Computed values

an isolated pair of neutral Zn and Tl atoms, lowest electronic state found, head-on collision, by centre-of-mass energy; scalar-relativistic PBE0 (remark: not checked against measurements); internuclear separation at closest approach for E = 300 eV 0.915 Å; internuclear separation at closest approach for E = 1000 eV 0.675 Å; internuclear separation at closest approach for E = 3000 eV 0.4974 Å
isolated neutral Y–La diatomic system, lowest state found, head-on (180° c.m. scattering), c.m. energies; scalar-relativistic CCSD(T) (remark: not checked against measurements); internuclear separation at closest approach for E = 1 eV 2.160 Å; internuclear separation at closest approach for E = 3 eV 2.046 Å; internuclear separation at closest approach for E = 10 eV 1.837 Å; internuclear separation at closest approach for E = 30 eV 1.574 Å; internuclear separation at closest approach for E = 100 eV 1.262 Å; internuclear separation at closest approach for E = 300 eV 0.976 Å
isolated neutral Ti–Ta diatomic system, lowest state found, head-on (180° c.m. scattering), c.m. energies; scalar-relativistic ωB97M-V (remark: not checked against measurements); internuclear separation at closest approach for E = 300 eV 0.836 Å; internuclear separation at closest approach for E = 1000 eV 0.618 Å; internuclear separation at closest approach for E = 3000 eV 0.4427 Å
an isolated pair of neutral Fe and Ga atoms, lowest electronic state found, head-on collision, by centre-of-mass energy; scalar-relativistic MP2 (remark: not checked against measurements; far from CCSD(T), as second order isn't enough); internuclear separation at closest approach for E = 10 eV 1.464 Å; internuclear separation at closest approach for E = 30 eV 1.229 Å
isolated neutral C–O diatomic system, lowest state found, head-on (180° c.m. scattering), c.m. energies; scalar-relativistic r2SCAN (remark: not checked against measurements); internuclear separation at closest approach for E = 1000 eV 0.2164 Å; internuclear separation at closest approach for E = 3000 eV 0.1174 Å
an isolated pair of neutral O and W atoms, lowest electronic state found, head-on collision, by centre-of-mass energy; scalar-relativistic r2SCAN (remark: not checked against measurements; lacks spin-orbit coupling, which matters here); internuclear separation at closest approach for E = 1 eV 1.298 Å; internuclear separation at closest approach for E = 3 eV 1.268 Å; internuclear separation at closest approach for E = 10 eV 1.189 Å; internuclear separation at closest approach for E = 30 eV 1.058 Å; internuclear separation at closest approach for E = 100 eV 0.863 Å
an isolated pair of neutral O and Mo atoms, lowest electronic state found, head-on collision, by centre-of-mass energy; scalar-relativistic Hartree-Fock (remark: not checked against measurements); internuclear separation at closest approach for E = 1000 eV 0.438 Å; internuclear separation at closest approach for E = 3000 eV 0.2856 Å
isolated neutral He–Tl diatomic system, lowest state found, head-on (180° c.m. scattering), c.m. energies; scalar-relativistic Hartree-Fock (remark: not checked against measurements; lacks spin-orbit coupling, which matters here); internuclear separation at closest approach for E = 1 eV 1.962 Å; internuclear separation at closest approach for E = 3 eV 1.615 Å; internuclear separation at closest approach for E = 10 eV 1.267 Å; internuclear separation at closest approach for E = 30 eV 0.985 Å; internuclear separation at closest approach for E = 100 eV 0.701 Å
an isolated pair of neutral Li and Nb atoms, lowest electronic state found, head-on collision, by centre-of-mass energy; scalar-relativistic Hartree-Fock (remark: not checked against measurements); internuclear separation at closest approach for E = 1 eV 1.982 Å; internuclear separation at closest approach for E = 3 eV 1.660 Å; internuclear separation at closest approach for E = 10 eV 1.304 Å; internuclear separation at closest approach for E = 30 eV 1.007 Å; internuclear separation at closest approach for E = 100 eV 0.721 Å; internuclear separation at closest approach for E = 300 eV 0.503 Å
isolated neutral Ne–Cu diatomic system, lowest state found, head-on (180° c.m. scattering), c.m. energies; scalar-relativistic r2SCAN (remark: not checked against measurements); internuclear separation at closest approach for E = 1 eV 1.775 Å; internuclear separation at closest approach for E = 3 eV 1.526 Å; internuclear separation at closest approach for E = 10 eV 1.282 Å; internuclear separation at closest approach for E = 30 eV 1.070 Å; internuclear separation at closest approach for E = 100 eV 0.833 Å; internuclear separation at closest approach for E = 300 eV 0.609 Å
isolated neutral Ca–Cr diatomic system, lowest state found, head-on (180° c.m. scattering), c.m. energies; scalar-relativistic LDA (remark: not checked against measurements); internuclear separation at closest approach for E = 1000 eV 0.4875 Å; internuclear separation at closest approach for E = 3000 eV 0.3268 Å
isolated neutral Ne–Ni diatomic system, lowest state found, head-on (180° c.m. scattering), c.m. energies; scalar-relativistic MP2 (remark: not checked against measurements; less sure, as one determinant describes the pair poorly); internuclear separation at closest approach for E = 1 eV 1.818 Å
an isolated pair of neutral K and Ca atoms, lowest electronic state found, head-on collision, by centre-of-mass energy; scalar-relativistic ωB97M-V (remark: not checked against measurements); internuclear separation at closest approach for E = 1000 eV 0.4739 Å; internuclear separation at closest approach for E = 3000 eV 0.308 Å
isolated neutral B–Cd diatomic system, lowest state found, head-on (180° c.m. scattering), c.m. energies; scalar-relativistic ωB97M-V (remark: not checked against measurements); internuclear separation at closest approach for E = 1000 eV 0.3919 Å; internuclear separation at closest approach for E = 3000 eV 0.2491 Å
isolated neutral O–Ga diatomic system, lowest state found, head-on (180° c.m. scattering), c.m. energies; scalar-relativistic LDA (remark: not checked against measurements); internuclear separation at closest approach for E = 1 eV 1.260 Å; internuclear separation at closest approach for E = 3 eV 1.224 Å; internuclear separation at closest approach for E = 10 eV 1.134 Å; internuclear separation at closest approach for E = 30 eV 0.993 Å; internuclear separation at closest approach for E = 100 eV 0.783 Å; internuclear separation at closest approach for E = 300 eV 0.577 Å
isolated neutral Sc–Hg diatomic system, lowest state found, head-on (180° c.m. scattering), c.m. energies; scalar-relativistic ωB97M-V (remark: not checked against measurements); internuclear separation at closest approach for E = 1 eV 2.419 Å; internuclear separation at closest approach for E = 3 eV 2.116 Å; internuclear separation at closest approach for E = 10 eV 1.758 Å; internuclear separation at closest approach for E = 30 eV 1.443 Å; internuclear separation at closest approach for E = 100 eV 1.129 Å; internuclear separation at closest approach for E = 300 eV 0.876 Å
an isolated pair of neutral I and Tl atoms, lowest electronic state found, head-on collision, by centre-of-mass energy; scalar-relativistic r2SCAN (remark: not checked against measurements); internuclear separation at closest approach for E = 300 eV 1.048 Å; internuclear separation at closest approach for E = 1000 eV 0.785 Å; internuclear separation at closest approach for E = 3000 eV 0.576 Å
isolated neutral Cs–Ir diatomic system, lowest state found, head-on (180° c.m. scattering), c.m. energies; scalar-relativistic ωB97M-V (remark: not checked against measurements); internuclear separation at closest approach for E = 300 eV 1.025 Å; internuclear separation at closest approach for E = 1000 eV 0.770 Å; internuclear separation at closest approach for E = 3000 eV 0.567 Å
isolated neutral C–Nb diatomic system, lowest state found, head-on (180° c.m. scattering), c.m. energies; scalar-relativistic LDA (remark: not checked against measurements); internuclear separation at closest approach for E = 1 eV 1.259 Å; internuclear separation at closest approach for E = 3 eV 1.225 Å; internuclear separation at closest approach for E = 10 eV 1.138 Å; internuclear separation at closest approach for E = 30 eV 1.002 Å; internuclear separation at closest approach for E = 100 eV 0.803 Å; internuclear separation at closest approach for E = 300 eV 0.602 Å
isolated neutral Tc–Pt diatomic system, lowest state found, head-on (180° c.m. scattering), c.m. energies; scalar-relativistic LDA (remark: not checked against measurements); internuclear separation at closest approach for E = 300 eV 0.958 Å; internuclear separation at closest approach for E = 1000 eV 0.729 Å; internuclear separation at closest approach for E = 3000 eV 0.535 Å
isolated neutral N–Al diatomic system, lowest state found, head-on (180° c.m. scattering), c.m. energies; scalar-relativistic MP2 (remark: not checked against measurements); internuclear separation at closest approach for E = 1000 eV 0.2974 Å; internuclear separation at closest approach for E = 3000 eV 0.1675 Å
isolated neutral B–P diatomic system, lowest state found, head-on (180° c.m. scattering), c.m. energies; scalar-relativistic Hartree-Fock (remark: not checked against measurements); internuclear separation at closest approach for E = 1000 eV 0.2766 Å; internuclear separation at closest approach for E = 3000 eV 0.1507 Å
isolated neutral Fe–Se diatomic system, lowest state found, head-on (180° c.m. scattering), c.m. energies; scalar-relativistic MP2 (remark: not checked against measurements; far from CCSD(T), as second order isn't enough); internuclear separation at closest approach for E = 10 eV 1.440 Å; internuclear separation at closest approach for E = 30 eV 1.237 Å
isolated neutral He–Au diatomic system, lowest state found, head-on (180° c.m. scattering), c.m. energies; scalar-relativistic CCSD(T) (remark: not checked against measurements); internuclear separation at closest approach for E = 1 eV 1.748 Å; internuclear separation at closest approach for E = 3 eV 1.417 Å; internuclear separation at closest approach for E = 10 eV 1.141 Å; internuclear separation at closest approach for E = 30 eV 0.911 Å; internuclear separation at closest approach for E = 100 eV 0.671 Å; internuclear separation at closest approach for E = 300 eV 0.4796 Å
an isolated pair of neutral Tl and Bi atoms, lowest electronic state found, head-on collision, by centre-of-mass energy; scalar-relativistic LDA (remark: not checked against measurements; lacks spin-orbit coupling, which matters here); internuclear separation at closest approach for E = 1 eV 2.137 Å; internuclear separation at closest approach for E = 3 eV 2.027 Å; internuclear separation at closest approach for E = 10 eV 1.831 Å; internuclear separation at closest approach for E = 30 eV 1.603 Å; internuclear separation at closest approach for E = 100 eV 1.331 Å
isolated neutral H–Ca diatomic system, lowest state found, head-on (180° c.m. scattering), c.m. energies; scalar-relativistic PBE0 (remark: not checked against measurements); internuclear separation at closest approach for E = 1000 eV 0.1343 Å; internuclear separation at closest approach for E = 3000 eV 0.0637 Å
isolated neutral Au–Bi diatomic system, lowest state found, head-on (180° c.m. scattering), c.m. energies; scalar-relativistic PBE0 (remark: not checked against measurements); internuclear separation at closest approach for E = 300 eV 1.071 Å; internuclear separation at closest approach for E = 1000 eV 0.812 Å; internuclear separation at closest approach for E = 3000 eV 0.608 Å
isolated neutral Sr–Ag diatomic system, lowest state found, head-on (180° c.m. scattering), c.m. energies; scalar-relativistic Hartree-Fock (remark: not checked against measurements); internuclear separation at closest approach for E = 1 eV 2.420 Å; internuclear separation at closest approach for E = 3 eV 2.138 Å; internuclear separation at closest approach for E = 10 eV 1.776 Å; internuclear separation at closest approach for E = 30 eV 1.468 Å; internuclear separation at closest approach for E = 100 eV 1.163 Å; internuclear separation at closest approach for E = 300 eV 0.920 Å
isolated neutral Te–Pb diatomic system, lowest state found, head-on (180° c.m. scattering), c.m. energies; scalar-relativistic MP2 (remark: not checked against measurements; lacks spin-orbit coupling, which matters here); internuclear separation at closest approach for E = 1 eV 2.021 Å; internuclear separation at closest approach for E = 3 eV 1.951 Å; internuclear separation at closest approach for E = 10 eV 1.797 Å; internuclear separation at closest approach for E = 30 eV 1.579 Å; internuclear separation at closest approach for E = 100 eV 1.300 Å
an isolated pair of neutral Na and Y atoms, lowest electronic state found, head-on collision, by centre-of-mass energy; scalar-relativistic CCSD(T) (remark: not checked against measurements); internuclear separation at closest approach for E = 1000 eV 0.481 Å; internuclear separation at closest approach for E = 3000 eV 0.3134 Å
isolated neutral Si–W diatomic system, lowest state found, head-on (180° c.m. scattering), c.m. energies; scalar-relativistic MP2 (remark: not checked against measurements; lacks spin-orbit coupling, which matters here; less sure, as one determinant describes the pair poorly); internuclear separation at closest approach for E = 30 eV 1.298 Å
isolated neutral Sc–Pd diatomic system, lowest state found, head-on (180° c.m. scattering), c.m. energies; scalar-relativistic MP2 (remark: not checked against measurements); internuclear separation at closest approach for E = 1 eV 1.636 Å; internuclear separation at closest approach for E = 3 eV 1.570 Å; internuclear separation at closest approach for E = 30 eV 1.260 Å; internuclear separation at closest approach for E = 100 eV 1.022 Å; internuclear separation at closest approach for E = 300 eV 0.806 Å; internuclear separation at closest approach for E = 1000 eV 0.592 Å